Calculated properties

| Compound | Space group | Theory | Remark | Formation energy per atom [eV/atom] | experiment |
|---|---|---|---|---|---|
| Ca2LaFeO6 | Fm-3m | DFT-PBEsol | not the ground state | -2.29 | - |
| MgTlAs | P4/nmm | DFT-r2SCAN | - | -0.42 | - |
| LiRuF6 | R-3 | SevenNet-l3i5 (machine-learned potential) | - | -2.12 | - |
| KAgPo | P4/nmm | rSCAN | - | -0.59 | - |
| Ba4Mg2BiAsSb2 | Pm | PET-MAD-S 1.6 (machine-learned potential) | - | -1.11 | - |
| TiPb2S3Se3 | P3m1 | SCAN | doubtful: it includes the strain energy of another functional's geometry | -0.43 | - |
| InAl4P4Sb | R3m | DFT-r2SCAN | - | -0.53 | - |
| MoPb2 | I4/mcm | mBEEF | - | 0.34 | - |
| full-Heusler VRu2Ga | - | DFT-r2SCAN | - | -0.56 | - |
| BaRh2Sb2 | I4/mmm | DFT (LDA) | - | -0.63 | - |
| CaZn7S5Se3 | P3m1 | DFT-PBEsol | - | -0.85 | - |
| MgZrIrAl | F-43m | DFT-PBEsol | - | -0.65 | - |
| Au6TaNbS8 | P-4m2 | BLYP | - | -0.39 | - |
| TiTaWRu3 | P3m1 | DFT-PBEsol | - | -0.22 | - |
| Mo4Cu | I4/m | DFT-PBEsol | - | 0.23 | - |
| Ca2RuZnO6 | I4/m | DFT-PBEsol | - | -1.90 | - |
| TiIrGeSi | P4mm | PET-OMat-S (machine-learned potential) | - | -0.38 | - |
| LiVOsGe | F-43m | PET-MAD-S 1.6 (machine-learned potential) | - | -0.27 | - |
| ZnCd3Te4 | R3m | DFT (LDA) | doubtful: it includes the strain energy of another functional's geometry | -0.34 | - |
| Ti6PdSn2 | P-62m | DFT-PBEsol | - | -0.36 | - |
| CaNiAlSi2 | I-4m2 | DFT (LDA) | doubtful: it includes the strain energy of another functional's geometry | -0.57 | - |
| WC-type ZrSe | - | r2SCAN+SOC | - | -1.56 | - |
| ZrAgIn | F-43m | MACE-MPA-0 (machine-learned potential) | - | 0.00 | - |
| ZrIrAuAl | F-43m | DFT-HSE06 | - | -0.70 | - |
| Ca6Mg2Cu3Ag | I4mm | r2SCAN+SOC | - | -0.06 | - |
| ZrV3C4 | Pm-3m | DFT-r2SCAN | - | -0.52 | - |
| TeSeO4 | Pmc21 | DFT (LDA) | doubtful: it includes the strain energy of another functional's geometry | -1.05 | - |
| YSc2InN | P4/mmm | DFT-HSE06 | - | -1.17 | - |
| chalcopyrite CdSiAs2 | - | PET-OMat-S (machine-learned potential) | - | -0.11 | formation enthalpy -74.5 kJ/mol |
| MnOsSi4 | P4/mmm | DFT-HSE06 | - | -0.04 | - |
| BaSb2O6 | Pbam | N12 | - | -1.86 | - |
| Sc6Co4NiPd | I4/mmm | r2SCAN+rVV10 | - | -0.47 | - |